At the hybrid DFT (HSE06) level, Nb2Cr3Co [R-3m] shows a bulk modulus B of 254 GPa.
At the PET-OMAD-S (machine-learned potential) level, NbW [Cmme] shows a bulk modulus B of 210 GPa.
According to DFT (PBEsol), RbAlC2O6 [R-3] has a bulk modulus B of 64 GPa.
At the hybrid DFT (HSE06) level, YRu2In2C [P4/mmm] shows a bulk modulus B of 148 GPa.
At the PET-OMAD-S+D3(BJ) (machine-learned potential) level, Li2ZnBr3Cl [Cm] shows a bulk modulus B of 20 GPa.
According to DFT (PBEsol), CsInF2Cl2 [P4/mmm] has a bulk modulus B of 39 GPa.
At the PET-OMat-S (machine-learned potential) level, HfIr2Ga [I4/mmm] shows a bulk modulus B of 213 GPa.
According to DFT (PBEsol), InGa4N5 [Imm2] has a bulk modulus B of 175 GPa.
According to PET-OMat-S (machine-learned potential), Ti2ZrNi [P4/mmm] has a bulk modulus B of 116 GPa.
According to DFT (PBEsol), FrRbK2OI2 [I4mm] has a bulk modulus B of 13 GPa.
At the PET-MAD-S 1.6+D3(BJ) (machine-learned potential) level, Bi3SbSe3Te3 [R3m] shows a bulk modulus B of 33 GPa.
At the DFT (PBEsol) level, ScZn2In [P4/mmm] shows a bulk modulus B of 81 GPa.
At the DFT (PBEsol) level, MgCd3SeTe3 [Pmm2] shows a bulk modulus B of 42 GPa.
According to DFT (PBEsol), Sc3Pt2Au [P4/mmm] has a bulk modulus B of 138 GPa.
According to PET-MAD-S 1.6 (machine-learned potential), In2GaAsSb2 [I-4m2] has a bulk modulus B of 48 GPa.
At the PET-OMAD-S (machine-learned potential) level, BaPdSnSi2 [I4mm] shows a bulk modulus B of 74 GPa.
According to PET-OMAD-S (machine-learned potential), Al4N3P [Cm] has a bulk modulus B of 149 GPa.
At the HISS level, MgY2ScO [P4/mmm] (remark: doubtful: it relaxed to a cell whose proportions differ from the given one's by over 8%) shows a bulk modulus B of 70 GPa.
At the DFT (PBEsol) level, NaAg2TiF7 [Cm] shows a bulk modulus B of 42 GPa.
At the hybrid DFT (HSE06) level, VCrW [I4mm] shows a bulk modulus B of 276 GPa.
At the MACE-MPA-0 (machine-learned potential) level, Ca4AsSbO [I4mm] shows a bulk modulus B of 45 GPa.
According to BLYP, AgGa3As2S2 [P-4m2] has a bulk modulus B of 49 GPa.
According to PET-OMat-S (machine-learned potential), CaScAg2Pb2 [P-3m1] has a bulk modulus B of 46 GPa.
According to DFT-LDA, Rb2In2PbSn [P4mm] has a bulk modulus B of 23 GPa.
According to PET-OMat-S (machine-learned potential), Nb10SnPb [C2/m] has a bulk modulus B of 156 GPa.
According to PET-OMat-S (machine-learned potential), NbZn2Ga [P4/mmm] has a bulk modulus B of 121 GPa.
At the SevenNet-l3i5 (machine-learned potential) level, HfV2N [P4/nmm] shows a bulk modulus B of 193 GPa.
According to PET-OMat-S (machine-learned potential), Li2SnGeTe4 [Fmm2] has a bulk modulus B of 17 GPa.
At the MACE-MPA-0 (machine-learned potential) level, Sr2AgAuAsPO8 [Amm2] shows a bulk modulus B of 81 GPa.
According to hybrid DFT (HSE06), TiNbC2 [R3m] has a bulk modulus B of 284 GPa.
According to DFT (PBEsol), La2Sc2Si2N [I4/mmm] has a bulk modulus B of 85 GPa.
According to PET-OMAD-S (machine-learned potential), KAlS2 [C2/c] has a bulk modulus B of 17 GPa.